DFT results

| formula | symmetry | case | theory | remark | specific surface energy [J m⁻²] |
|---|---|---|---|---|---|
| InGaO3(0001) slab | R-3 | t_film = 4.7 Å | DFT-LDA | - | 1.5 |
| InGaPAs(010) slab | Cm | t_film = 10.2 Å | DFT (r2SCAN) | doubtful: it includes the strain energy of another functional's geometry | 0.7 |
| InGaAl2N4(010) slab | Cm | t_film = 6.5 Å | DFT (r2SCAN) | - | 1.9 |
| ε-Cu3Sn | Pmmn | (100) surface, 8.5 Å film | WC | - | 1.3 |